{"compound": "Na2CaMnCl6", "space_group": "R3, No. 146", "method": "r2SCAN+U+rVV10", "net magnetization [μB per atom]": 0.50}